Relaxed structures from a DFT study of interstitial As at the 90° Shockley partial in Si (Fd-3m)

They can include metastable forms and reference structures, such as a clean host or a free molecule. Learned potentials proposed many of the starting structures, and made any amorphous part.

The defect in the dipole's cell (AsSi576, charge -1), relaxed in r2SCAN:
577
Lattice="18.8602 -18.9094 0.0129 21.0645 18.9094 -0.0214 0 0 15.3992" pbc="T T T"
Si 19.652 -16.15 0.013
Si 21.838 -15.352 0.017
Si 21.742 -12.997 0.011
Si 17.316 -12.186 0.007
Si 23.924 -12.174 0.011
Si 17.274 -9.822 0.007
Si 23.888 -9.838 0.009
Si 19.496 -9.045 0.009
Si 19.517 -6.685 0.012
Si 26.091 -6.736 0
Si 28.303 -6.013 0.017
Si 8.258 -5.887 0.004
Si 15.07 -5.887 0.003
Si 21.741 -5.901 0.012
Si 28.34 -3.702 0.011
Si 34.759 -3.57 0.014
Si 15.162 -3.523 0.004
Si 21.843 -3.542 0.016
Si 3.679 -2.762 0.017
Si 17.434 -2.751 0.008
Si 24.071 -2.748 0.013
Si 17.731 -0.402 0.017
Si 24.414 -0.401 0.003
Si 1.097 0.397 0.031
Si 19.969 0.4 0.005
Si 20.265 2.749 0.01
Si 27.082 2.653 0.001
Si 7.346 2.788 0.001
Si 13.747 2.896 0.019
Si 22.522 3.533 0.011
Si 15.955 3.611 0.01
Si 29.398 5.806 -0.013
Si 16.018 5.947 0.01
Si 22.631 5.893 0.006
Si 18.229 6.718 0.005
Si 24.882 6.659 0.007
Si 24.902 9.029 0
Si 11.643 9.067 -0.008
Si 18.246 9.066 0.006
Si 27.137 9.814 0.003
Si 13.839 9.857 0.027
Si 20.457 9.852 -0.001
Si 20.417 12.209 -0.003
Si 27.104 12.192 -0.006
Si 15.991 12.991 0.006
Si 22.63 12.991 -0.007
Si 22.534 15.35 -0.007
Si 18.076 16.155 -0.002
Si 30.468 -2.792 0.055
Si 3.358 -0.401 0.08
Si 7.632 0.425 0.071
Si 13.798 12.199 0.056
Si 13.342 0.616 0.265
Si 11.132 0.618 1.258
Si 31.193 0.439 1.579
Si 11.715 -3.424 1.805
Si 30.741 2.761 1.838
Si 10.582 2.869 1.762
Si 16.341 -16.13 1.932
Si 18.54 -15.341 1.939
Si 18.432 -12.984 1.934
Si 25.031 -12.961 1.923
Si 13.978 -12.164 1.929
Si 20.636 -12.203 1.935
Si 13.934 -9.798 1.922
Si 20.592 -9.849 1.933
Si 27.189 -9.818 1.909
Si 22.796 -9.062 1.936
Si 29.411 -9.092 1.932
Si 9.436 -9.043 1.932
Si 16.164 -9.023 1.936
Si 29.394 -6.773 1.939
Si 16.178 -6.658 1.94
Si 22.806 -6.718 1.937
Si 9.434 -6.64 1.923
Si 25.015 -5.956 1.932
Si 18.419 -5.891 1.939
Si 11.685 -5.822 1.865
Si 25.078 -3.617 1.936
Si 4.833 -3.542 1.945
Si 18.511 -3.532 1.945
Si 27.302 -2.937 1.949
Si 33.666 -2.771 1.944
Si 14.05 -2.698 1.909
Si 20.757 -2.748 1.937
Si 27.518 -0.622 1.946
Si 21.011 -0.395 1.938
Si 33.373 -0.421 1.889
Si 23.27 0.383 1.906
Si 37.724 0.418 1.913
Si 23.628 2.726 1.927
Si 4.085 2.758 1.932
Si 16.968 2.759 1.938
Si 19.196 3.55 1.935
Si 25.934 3.463 1.917
Si 6.235 3.606 1.905
Si 32.937 3.603 1.888
Si 12.715 3.732 1.923
Si 26.014 5.843 1.919
Si 19.302 5.906 1.929
Si 12.739 6.039 1.931
Si 32.825 5.951 1.911
Si 28.285 6.596 1.936
Si 14.951 6.749 1.932
Si 21.53 6.694 1.926
Si 8.349 6.769 1.864
Si 28.279 9.002 1.92
Si 14.95 9.079 1.937
Si 21.559 9.055 1.924
Si 23.787 9.837 1.92
Si 17.148 9.863 1.927
Si 17.105 12.209 1.923
Si 23.756 12.203 1.92
Si 19.301 12.999 1.92
Si 25.98 13 1.919
Si 19.2 15.353 1.914
Si 21.392 16.144 1.913
Si 21.089 18.506 1.92
Si 31.552 -5.895 1.992
Si 31.481 -3.531 2.036
Si 7.055 -2.709 1.954
Si 14.522 -0.371 2.01
Si 4.487 0.411 2.001
Si 16.737 0.405 1.964
Si 6.797 -0.342 2.107
As 29.384 0.344 3.007
Si 11.232 -0.342 3.464
Si 9.474 3.684 3.697
Si 26.082 -9.089 3.844
Si 12.786 -9.017 3.841
Si 12.792 -6.622 3.823
Si 10.654 -2.648 3.753
Si 36.667 -0.389 3.834
Si 26.454 0.307 3.825
Si 1.108 0.403 3.847
Si 34.422 0.422 3.795
Si 27.026 2.641 3.85
Si 13.688 2.784 3.828
Si 34.05 2.776 3.829
Si 29.416 3.262 3.811
Si 22.525 3.537 3.844
Si 36.265 3.571 3.841
Si 22.638 5.9 3.845
Si 9.457 6.008 3.765
Si 24.891 6.669 3.834
Si 31.63 6.655 3.838
Si 18.236 9.048 3.846
Si 24.917 9.046 3.838
Si 20.447 9.84 3.847
Si 27.159 9.843 3.835
Si 20.409 12.197 3.843
Si 27.148 12.239 3.836
Si 16.005 12.989 3.849
Si 22.619 12.981 3.842
Si 22.516 15.339 3.838
Si 18.097 16.157 3.839
Si 19.658 -16.147 3.866
Si 21.842 -15.347 3.869
Si 15.099 -12.976 3.856
Si 21.739 -12.997 3.861
Si 17.316 -12.195 3.862
Si 23.93 -12.204 3.858
Si 10.558 -9.859 3.855
Si 23.884 -9.865 3.858
Si 17.273 -9.833 3.859
Si 19.493 -9.056 3.861
Si 26.069 -6.768 3.86
Si 19.512 -6.699 3.861
Si 28.287 -6.081 3.871
Si 15.052 -5.861 3.864
Si 21.731 -5.915 3.863
Si 8.321 -5.808 3.857
Si 28.275 -3.785 3.898
Si 21.82 -3.561 3.861
Si 34.787 -3.572 3.853
Si 15.119 -3.487 3.872
Si 8.307 -3.393 3.851
Si 3.654 -2.771 3.86
Si 24.041 -2.788 3.862
Si 17.409 -2.738 3.871
Si 3.339 -0.409 3.868
Si 17.697 -0.388 3.931
Si 24.237 -0.434 3.862
Si 13.428 0.427 3.903
Si 19.958 0.402 3.886
Si 20.27 2.751 3.859
Si 7.302 2.891 3.856
Si 15.904 3.559 3.857
Si 29.413 5.734 3.855
Si 15.996 5.911 3.855
Si 18.211 6.695 3.851
Si 11.65 6.773 3.853
Si 11.642 9.091 3.859
Si 13.849 9.85 3.856
Si 13.819 12.184 3.866
Si 30.416 -2.942 4.083
Si 7.709 0.601 4.123
Si 29.755 -0.857 4.931
Si 9.91 0.608 5.127
Si 10.452 2.851 5.629
Si 11.703 -3.433 5.739
Si 27.511 -0.692 5.671
Si 33.434 -0.431 5.72
Si 37.761 0.411 5.749
Si 25.893 3.501 5.745
Si 28.261 6.623 5.743
Si 8.361 6.741 5.717
Si 16.333 -16.142 5.792
Si 18.535 -15.35 5.796
Si 18.429 -12.993 5.791
Si 25.028 -12.95 5.797
Si 13.95 -12.2 5.778
Si 20.633 -12.211 5.791
Si 20.584 -9.859 5.789
Si 13.918 -9.825 5.766
Si 27.194 -9.838 5.764
Si 22.788 -9.077 5.785
Si 29.401 -9.081 5.799
Si 9.43 -9.048 5.777
Si 16.152 -9.044 5.781
Si 29.397 -6.764 5.812
Si 16.174 -6.678 5.78
Si 22.789 -6.737 5.79
Si 9.43 -6.648 5.78
Si 24.995 -5.985 5.788
Si 31.612 -6.046 5.847
Si 18.415 -5.905 5.785
Si 11.676 -5.829 5.761
Si 25.013 -3.661 5.802
Si 4.817 -3.559 5.775
Si 18.514 -3.546 5.786
Si 27.21 -2.978 5.803
Si 20.759 -2.755 5.789
Si 33.698 -2.797 5.78
Si 7.024 -2.713 5.767
Si 14.009 -2.692 5.821
Si 21.019 -0.402 5.802
Si 4.324 0.403 5.82
Si 23.245 0.399 5.791
Si 23.604 2.742 5.774
Si 30.645 2.652 5.815
Si 4.088 2.768 5.781
Si 16.954 2.755 5.787
Si 19.189 3.544 5.78
Si 32.867 3.518 5.768
Si 6.243 3.625 5.801
Si 12.664 3.585 5.755
Si 12.71 5.93 5.762
Si 19.299 5.903 5.776
Si 25.994 5.871 5.761
Si 32.792 5.891 5.762
Si 14.918 6.708 5.775
Si 21.53 6.686 5.771
Si 21.557 9.047 5.77
Si 28.268 9.018 5.757
Si 14.934 9.051 5.779
Si 17.142 9.832 5.769
Si 23.786 9.824 5.765
Si 17.11 12.177 5.761
Si 23.75 12.19 5.763
Si 19.303 12.989 5.768
Si 25.972 12.984 5.759
Si 19.21 15.345 5.762
Si 21.402 16.143 5.766
Si 21.144 18.511 5.766
Si 31.593 -3.74 5.902
Si 6.531 -0.378 5.88
Si 16.575 0.413 5.856
Si 14.256 -0.331 5.952
Si 31.256 0.365 6.184
Si 9.813 -0.374 7.311
Si 10.402 -2.682 7.596
Si 26.631 0.323 7.61
Si 34.508 0.359 7.631
Si 9.47 3.672 7.589
Si 9.447 5.993 7.644
Si 19.664 -16.149 7.719
Si 21.847 -15.348 7.72
Si 15.08 -12.994 7.708
Si 21.75 -12.992 7.715
Si 17.3 -12.201 7.714
Si 23.933 -12.165 7.715
Si 10.548 -9.867 7.705
Si 17.262 -9.837 7.711
Si 23.901 -9.824 7.712
Si 12.783 -9.051 7.691
Si 19.485 -9.054 7.713
Si 26.108 -9.047 7.691
Si 12.809 -6.666 7.672
Si 19.506 -6.695 7.716
Si 26.121 -6.709 7.709
Si 8.254 -5.886 7.703
Si 15.063 -5.894 7.706
Si 21.73 -5.909 7.716
Si 28.337 -5.949 7.729
Si 21.818 -3.55 7.723
Si 28.374 -3.607 7.738
Si 34.807 -3.628 7.682
Si 8.179 -3.513 7.696
Si 15.158 -3.527 7.707
Si 3.679 -2.766 7.717
Si 17.429 -2.752 7.712
Si 24.044 -2.767 7.721
Si 17.725 -0.401 7.724
Si 24.35 -0.416 7.675
Si 36.728 -0.408 7.671
Si 1.12 0.399 7.743
Si 19.962 0.401 7.717
Si 27.006 2.677 7.654
Si 34.025 2.704 7.695
Si 7.346 2.786 7.701
Si 20.262 2.751 7.709
Si 13.748 2.895 7.718
Si 29.33 3.418 7.671
Si 22.518 3.536 7.704
Si 15.955 3.614 7.708
Si 36.236 3.55 7.697
Si 29.362 5.816 7.678
Si 22.627 5.896 7.7
Si 16.018 5.951 7.704
Si 31.61 6.64 7.683
Si 11.651 6.733 7.685
Si 18.23 6.719 7.702
Si 24.879 6.659 7.693
Si 24.898 9.03 7.694
Si 11.647 9.053 7.695
Si 18.246 9.066 7.7
Si 13.859 9.801 7.724
Si 20.459 9.848 7.696
Si 27.135 9.811 7.687
Si 20.419 12.203 7.694
Si 27.102 12.19 7.687
Si 16.02 12.944 7.689
Si 22.631 12.986 7.692
Si 22.534 15.345 7.692
Si 18.106 16.135 7.688
Si 30.597 -2.871 7.83
Si 3.372 -0.403 7.787
Si 7.629 0.423 7.772
Si 13.839 12.123 7.754
Si 13.343 0.615 7.965
Si 31.175 -0.626 8.327
Si 11.132 0.616 8.956
Si 33.343 -0.605 9.409
Si 11.713 -3.423 9.505
Si 10.582 2.866 9.462
Si 16.342 -16.144 9.63
Si 18.54 -15.343 9.638
Si 18.434 -12.987 9.634
Si 25.032 -12.964 9.624
Si 13.901 -12.255 9.628
Si 20.639 -12.197 9.635
Si 13.893 -9.862 9.623
Si 20.6 -9.842 9.633
Si 27.188 -9.826 9.611
Si 16.131 -9.061 9.637
Si 29.406 -9.104 9.629
Si 9.43 -9.041 9.629
Si 22.806 -9.044 9.637
Si 29.395 -6.786 9.639
Si 16.159 -6.685 9.641
Si 22.826 -6.695 9.637
Si 9.431 -6.638 9.622
Si 18.404 -5.906 9.642
Si 25.04 -5.914 9.631
Si 11.681 -5.822 9.565
Si 25.121 -3.563 9.637
Si 4.83 -3.546 9.646
Si 18.501 -3.542 9.649
Si 33.746 -2.9 9.628
Si 20.748 -2.751 9.647
Si 14.048 -2.698 9.611
Si 21.024 -0.398 9.643
Si 27.54 -0.439 9.594
Si 23.292 0.387 9.621
Si 37.731 0.405 9.613
Si 23.62 2.735 9.625
Si 4.09 2.756 9.634
Si 16.97 2.765 9.64
Si 32.736 3.377 9.604
Si 25.919 3.473 9.618
Si 6.238 3.604 9.606
Si 19.199 3.553 9.639
Si 12.717 3.727 9.623
Si 32.725 5.796 9.603
Si 19.302 5.91 9.631
Si 25.995 5.852 9.616
Si 12.743 6.032 9.631
Si 28.254 6.625 9.622
Si 14.958 6.735 9.638
Si 21.532 6.692 9.628
Si 8.348 6.762 9.565
Si 28.267 9.023 9.615
Si 14.961 9.059 9.649
Si 21.557 9.054 9.626
Si 23.787 9.832 9.622
Si 17.155 9.852 9.63
Si 17.115 12.196 9.63
Si 23.754 12.199 9.622
Si 19.309 12.988 9.623
Si 25.978 12.996 9.617
Si 19.208 15.339 9.617
Si 21.396 16.139 9.615
Si 21.097 18.5 9.623
Si 31.595 -6.039 9.7
Si 31.581 -3.723 9.749
Si 27.339 -2.799 9.657
Si 7.052 -2.711 9.654
Si 14.522 -0.37 9.713
Si 4.489 0.409 9.71
Si 16.736 0.41 9.669
Si 30.373 2.644 9.654
Si 6.797 -0.344 9.811
Si 29.743 0.343 9.831
Si 11.231 -0.341 11.163
Si 34.305 0.343 11.405
Si 9.475 3.68 11.397
Si 15.077 -13.005 11.546
Si 10.549 -9.868 11.548
Si 26.089 -9.07 11.541
Si 12.777 -9.027 11.538
Si 12.788 -6.628 11.52
Si 10.652 -2.647 11.452
Si 36.599 -0.408 11.486
Si 34.007 2.709 11.502
Si 13.689 2.784 11.53
Si 36.228 3.538 11.518
Si 9.457 6.003 11.465
Si 31.614 6.639 11.533
Si 24.891 6.663 11.548
Si 24.916 9.043 11.544
Si 27.154 9.848 11.541
Si 27.145 12.242 11.538
Si 22.618 12.979 11.546
Si 22.513 15.337 11.544
Si 18.102 16.148 11.541
Si 19.664 -16.147 11.561
Si 21.846 -15.344 11.566
Si 21.744 -12.993 11.559
Si 17.299 -12.209 11.554
Si 23.934 -12.196 11.557
Si 23.892 -9.853 11.557
Si 17.267 -9.844 11.555
Si 19.49 -9.057 11.557
Si 19.518 -6.697 11.558
Si 26.086 -6.742 11.555
Si 28.298 -6.036 11.555
Si 15.048 -5.866 11.563
Si 21.74 -5.902 11.56
Si 8.318 -5.806 11.556
Si 28.321 -3.727 11.566
Si 34.806 -3.605 11.586
Si 15.117 -3.489 11.572
Si 21.842 -3.546 11.561
Si 8.305 -3.392 11.551
Si 30.469 -2.888 11.649
Si 3.651 -2.774 11.563
Si 24.068 -2.754 11.561
Si 17.407 -2.738 11.574
Si 3.332 -0.412 11.574
Si 17.707 -0.388 11.631
Si 24.324 -0.402 11.565
Si 26.573 0.326 11.577
Si 1.098 0.399 11.556
Si 13.426 0.428 11.604
Si 19.974 0.4 11.592
Si 26.997 2.671 11.574
Si 20.277 2.751 11.563
Si 7.303 2.888 11.557
Si 29.324 3.436 11.601
Si 22.536 3.534 11.558
Si 15.905 3.559 11.563
Si 29.36 5.827 11.572
Si 15.998 5.911 11.566
Si 22.638 5.898 11.552
Si 18.213 6.698 11.558
Si 11.65 6.765 11.551
Si 11.643 9.082 11.556
Si 18.235 9.051 11.558
Si 13.858 9.818 11.575
Si 20.447 9.839 11.554
Si 13.835 12.14 11.604
Si 20.407 12.196 11.553
Si 16.013 12.963 11.564
Si 7.711 0.599 11.825
Si 29.921 -0.622 11.943
Si 9.911 0.608 12.828
Si 10.452 2.851 13.331
Si 11.703 -3.432 13.437
Si 27.845 -0.593 13.365
Si 33.431 -0.42 13.424
Si 37.683 0.4 13.433
Si 32.878 3.531 13.443
Si 8.361 6.743 13.413
Si 16.33 -16.143 13.466
Si 18.533 -15.351 13.48
Si 18.429 -12.991 13.481
Si 25.028 -12.95 13.495
Si 13.956 -12.193 13.468
Si 20.635 -12.204 13.484
Si 13.922 -9.819 13.46
Si 20.594 -9.847 13.483
Si 27.194 -9.836 13.459
Si 22.8 -9.055 13.48
Si 29.402 -9.078 13.486
Si 9.432 -9.044 13.475
Si 16.156 -9.039 13.476
Si 29.39 -6.761 13.492
Si 16.179 -6.673 13.476
Si 22.817 -6.706 13.484
Si 9.431 -6.645 13.477
Si 31.585 -5.983 13.525
Si 18.421 -5.9 13.481
Si 25.026 -5.927 13.479
Si 11.677 -5.827 13.457
Si 4.817 -3.56 13.477
Si 25.096 -3.583 13.488
Si 18.524 -3.542 13.483
Si 27.313 -2.875 13.483
Si 33.674 -2.782 13.482
Si 7.024 -2.713 13.468
Si 14.008 -2.691 13.519
Si 20.773 -2.749 13.487
Si 21.058 -0.399 13.501
Si 4.324 0.403 13.52
Si 23.299 0.392 13.502
Si 31.25 0.385 13.477
Si 23.624 2.739 13.492
Si 30.659 2.687 13.456
Si 4.087 2.768 13.48
Si 16.956 2.753 13.489
Si 19.192 3.543 13.482
Si 25.916 3.488 13.503
Si 6.243 3.625 13.499
Si 12.664 3.587 13.457
Si 12.709 5.931 13.465
Si 19.301 5.903 13.48
Si 25.995 5.863 13.483
Si 32.801 5.899 13.452
Si 14.918 6.709 13.488
Si 21.532 6.685 13.478
Si 28.249 6.652 13.487
Si 21.558 9.046 13.475
Si 28.265 9.039 13.471
Si 14.932 9.052 13.505
Si 17.138 9.839 13.485
Si 23.787 9.824 13.471
Si 17.102 12.186 13.49
Si 23.751 12.19 13.467
Si 19.295 12.996 13.476
Si 25.972 12.985 13.464
Si 19.199 15.354 13.476
Si 21.393 16.145 13.471
Si 21.093 18.509 13.46
Si 31.538 -3.66 13.566
Si 6.53 -0.378 13.581
Si 14.256 -0.33 13.65
Si 16.577 0.412 13.553
Si 9.815 -0.374 15.011
Si 30.033 -0.489 15.209
Si 10.403 -2.682 15.296
Si 26.755 0.292 15.31
Si 9.47 3.677 15.288
Si 9.447 5.999 15.342
Si 15.1 -12.968 15.399
Si 10.558 -9.851 15.4
Si 26.091 -9.065 15.384
Si 12.795 -9.037 15.387
Si 12.814 -6.656 15.368
Si 8.182 -3.514 15.395
Si 36.668 -0.389 15.39
Si 34.439 0.413 15.366
Si 34.071 2.773 15.367
Si 29.419 3.405 15.371
Si 36.276 3.577 15.373
Si 11.651 6.744 15.383
Si 31.638 6.665 15.381
